Calculated properties

## loss of one H atom from adsorbed CH₂CH to the Ni(111) surface, leaving C₂H₂* and H*
harmonic transition-state theory on optB88-vdW//rev-vdW-DF2 results
remark: the same calculation in rev-vdW-DF2 missed its lab check on barriers
log10 of the forward rate constant in s⁻¹ (200 °C): 10.0
log10 of the forward rate constant in s⁻¹ (300 °C): 10.5
log10 of the forward rate constant in s⁻¹ (400 °C): 10.8
log10 of the backward rate constant in s⁻¹ (300 °C, per site at unit coverages): 4.7

## amorphous SiO₂ film surface with an areal OH density of 4.1/nm², (1,3-cyclohexadiene)(p-cymene)ruthenium adsorbed on a full inhibitor layer of acetic acid (bound by AcOH + OH* → C2H3O2* + H2O; 3.4 per nm²), in-plane cell area 1.45 nm²
HSE06-D3(BJ)//r²SCAN+rVV10 results
remark: not checked against measurements; one patch of a glass that a learned potential made; the slab has a lower form
molecular adsorption energy (negative if bound): -0.92 eV